{"formula": "Cu in place of Co at the CoSi(001) (B20) / TiN(111) (Ti-terminated) coincidence interface", "case": "one solute atom per 1.15 nm², matched at 6:15 surface cells, rotated by 0°, TiN strained by 1.5% and -2.4%", "xc": "DFT (r2SCAN)", "remark": "not checked against measurements; an idealized interface, with no sites tried inside the TiN; the host has moments that may be an artifact; the interface was relaxed in a higher electronic state; the conductor would break within itself first", "surface segregation energy from a substitutional site in bulk CoSi to the TiN fracture surface (negative if favorable) [eV]": 0.48}
{"formula": "amorphous In-Ga-Zn oxide (In:Ga:Zn = 1:3:2)", "case": "12 O atoms (those within 4 Å of the defect) at an O vacancy (charge 0; the missing O was bonded to 1 In, 1 Ga and 1 Zn; nearest metals Ga at 1.4 Å, Zn at 1.6 Å, In at 2.4 Å, Ga at 3.1 Å and In at 3.4 Å)", "xc": "DFT (r2SCAN)", "remark": "not checked against measurements; a learned potential made the glass", "average initial-state O 1s BE shift vs. the same atoms in the defect-free cell [eV]": 0.04}
{"formula": "bare, unpassivated (-111) surface of the monoclinic polymorph of ZrO2", "case": "C atom (in C2H6N; bonded to 3 H and N; C-N 1.44 Å) of reacted Zr(NMe2)4 (split into C6H18N3Zr (on O and Zr) and C2H6N (on Zr)), coverage 0.75 per nm²", "xc": "r2SCAN ΔSCF on r2SCAN+rVV10 geometries", "remark": "its lab check passed, but had no case like this; other products may be lower", "C 1s XPS binding energy referred to the vacuum level of the surface before adsorption and calibrated to a single measured peak [eV]": 290.07}
{"formula": "adsorbate-free amorphous Al2O3", "case": "reaction MoF6 → MoF5* + F*, 1.11 nm² cell", "xc": "optB88-vdW//r2SCAN+rVV10", "remark": "r2SCAN+rVV10 missed its lab check on barriers; a higher saddle may lie on the way; one patch of a glass that a learned potential made; the adsorbed molecule has a nearly broken bond", "activation energy from the adsorbed state [eV]": 0.08}